Compound, Case, Theory, Remark, Energy of dissociation at 0 K [eV]
gas-phase dissociation FCO⁻ (much stretched) → CF⁻ + O, -, ωB97M-V//ωB97X-D3(BJ), not checked against measurements, 8.79
the gas-phase dissociation IrMe(CO)3⁻ → Ir(CO)3⁻ + CH3, -, ωB97M-V//ωB97X-D3(BJ), not checked against measurements, 1.61
the gas-phase dissociation Ir(C5Me5)(C2H4)2⁺ → Ir(C5Me5)(C2H4) + C2H4⁺, -, ωB97M-V//ωB97X-D3(BJ), not checked against measurements, 5.86
GeFI⁻(g) → GeI(g) + F⁻(g), -, ωB97M-V//ωB97X-D3(BJ), not checked against measurements, 3.34
gas-phase dissociation NH2Br⁻ (in loosely held pieces) → NHBr⁻ (as loosely held pieces) + H, -, ωB97M-V//ωB97X-D3(BJ), not checked against measurements, 3.89
IrF(CO)⁻(g) → Ir(CO)(g) + F⁻(g), -, ωB97M-V//ωB97X-D3(BJ), not checked against measurements, 3.86
the gas-phase dissociation AsH2(SMe)⁻ → AsH2 + SMe⁻, -, ωB97M-V//ωB97X-D3(BJ), not checked against measurements, 0.69
the gas-phase dissociation PH2(iPr)⁺ → PH2 + iPr⁺, -, ωB97M-V//ωB97X-D3(BJ), not checked against measurements, 1.39
the gas-phase dissociation RuCl2(OH)⁺ → RuCl2 + OH⁺, -, ωB97M-V//ωB97X-D3(BJ), not checked against measurements, 6.10
OH⁻ + MgBr fragmentation channel of gas-phase MgBr(OH)⁻, -, ωB97M-V//ωB97X-D3(BJ), not checked against measurements, 3.55
the gas-phase dissociation Ga(OSiH3)⁻ → Ga + SiH3O⁻, -, ωB97M-V//ωB97X-D3(BJ), not checked against measurements; more diffuse functions might bind the anion more; the ion is at best metastable, 1.74
the gas-phase dissociation Te(SiH3)Cl⁺ → TeCl + SiH3⁺, -, ωB97M-V//ωB97X-D3(BJ), not checked against measurements, 2.05
removal of one neutral chlorine atom from gaseous MoClBr3⁻ to leave MoBr3⁻, -, ωB97M-V//ωB97X-D3(BJ), not checked against measurements, 3.58
the gas-phase dissociation HfCp2Cl2⁺ → HfCp2Cl + Cl⁺, -, ωB97M-V//ωB97X-D3(BJ), not checked against measurements, 9.22
ZrCl2(NH2)⁺ → Cl⁺ + ZrCl(NH2) in the gas phase, -, ωB97M-V//ωB97X-D3(BJ), not checked against measurements; a ground state's spin is unsure, 11.30
MgClI⁻(g) → MgCl(g) + I⁻(g), -, ωB97M-V//ωB97X-D3(BJ), not checked against measurements, 1.55
gas-phase cleavage of the Zn⁺–Cl bond in ZnCl⁺ to give Zn⁺ and Cl, -, ωB97M-V//ωB97X-D3(BJ), not checked against measurements, 2.68
gas-phase dissociation Ti(OiPr)3⁺ → Ti(OiPr)2 + OiPr⁺ (rearranged), -, ωB97M-V//ωB97X-D3(BJ), not checked against measurements, 3.77
gas-phase dissociation SiEt(NMe2)⁻ → Si(NMe2) + C2H5⁻, -, ωB97M-V//ωB97X-D3(BJ), not checked against measurements; more diffuse functions might bind the anion more; the ion is at best metastable, 3.01
gas-phase dissociation ZnCl(StBu)⁺ → ZnCl + StBu⁺ (rearranged), -, ωB97M-V//ωB97X-D3(BJ), not checked against measurements, 0.89
gas-phase cleavage of the Ba⁺–S bond in BaS⁺ to give Ba⁺ and S, -, ωB97M-V//ωB97X-D3(BJ), not checked against measurements, 3.32
removal of one neutral silicon atom from gaseous HNSi⁻ to leave NH⁻, parent molecule: iminosilylene, ωB97M-V//ωB97X-D3(BJ), not checked against measurements; more diffuse functions might bind the anion more; the ion is at best metastable, 5.97
gas-phase dissociation Ni(CO)(CNMe)⁺ → Ni(CNMe)⁺ + CO, CNMe: methyl isocyanide, ωB97M-V//ωB97X-D3(BJ), "not checked against measurements; unsure, as CCSD(T) disagrees; the double hybrid and the other functionals disagree", 1.54
the gas-phase dissociation SiHMe(OEt)⁻ → SiH(OEt)⁻ + CH3, -, ωB97M-V//ωB97X-D3(BJ), not checked against measurements, 3.00